First-principles data

crystal & symmetry & method & energy of mixing from SbSeCl and SbSeBr in the P3m1 structure [meV/atom] \\
\hline
Sb2Se2BrCl & Pm & rev-vdW-DF2 & 1.423 \\